Simulation summary

1. Li₂Mg(CO₃)₂ [No. 148]: r2SCAN meta-GGA volume 9.1 Å³/atom
2. Sr₂TaMoO₆ [No. 12]: r2SCAN meta-GGA volume 13.0 Å³/atom